Calculated properties

## Ba2YCu4O8 in Cmmm, Co substituting for Cu (site 1 of 2), 25% Co
DFT-r2SCAN results
a: 3.840 Å
lattice parameter b: 27.38 Å
c-axis length: 3.856 Å
average distance from the impurity site to the 4 nearest atoms: 1.871 Å
change in cell volume per atom: 0.803 %

## Ti3Si in Cmcm, Al(Si), substitution level 1/8
DFT-r2SCAN results
a: 5.745 Å
lattice parameter b: 9.613 Å
c-axis length: 4.515 Å
average distance from the impurity site to the 12 nearest atoms: 2.816 Å
change in cell volume per atom: 0.880 %

## Al6Ni4CoIr in I4mm
DFT-r2SCAN results
a: 4.032 Å
c-axis length: 17.72 Å

## ZnCd2SeTe2 in P3m1, Sb(Te) (site 3 of 4), substitution level 1/16
DFT-r2SCAN results
a: 4.409 Å
c-axis length: 21.93 Å
average distance from the impurity site to the 4 nearest atoms: 2.747 Å
change in cell volume per atom: -0.296 %

## Mn2CoAl2B2 in Cmmm
DFT-PBEsol results
a: 2.850 Å
lattice parameter b: 16.66 Å
c-axis length: 2.815 Å

## Al4NiLaGe2 in R-3m
DFT-r2SCAN results
a: 4.122 Å
c-axis length: 31.77 Å

## PbSrSi in Pnma
DFT-r2SCAN results
a: 7.605 Å
lattice parameter b: 4.603 Å
c-axis length: 9.878 Å
D_calc: 6.203 g cm⁻³
mean nearest-neighbour distance: 3.038 Å
average distance between Si and its 9 nearest neighbours: 3.237 Å

## Bi3In2Sb in P-6m2
DFT-r2SCAN results
remark: doubtful: the k-mesh, or the interpolation on it, may be too coarse
a: 5.701 Å
c-axis length: 6.504 Å

## 2H-TaSe2, Te(Ta), substitution level 1/8
r2SCAN+D3(BJ) results
a: 3.506 Å
c-axis length: 12.94 Å
average distance from the impurity site to the 6 nearest atoms: 2.765 Å
change in cell volume per atom: 3.325 %

## LaBaSi2 in P2_1/m, Lu(Ba), substitution level 1/8
DFT-r2SCAN results
a: 4.611 Å
lattice parameter b: 6.758 Å
c-axis length: 7.704 Å
average distance from the impurity site to the 6 nearest atoms: 3.224 Å
change in cell volume per atom: -2.108 %

## AlTa5Si2 in I4/mcm
DFT-r2SCAN results
a: 6.597 Å
c-axis length: 11.91 Å

## ZnAgSrSi2 in I-4m2
DFT-r2SCAN results
a: 4.318 Å
c-axis length: 10.49 Å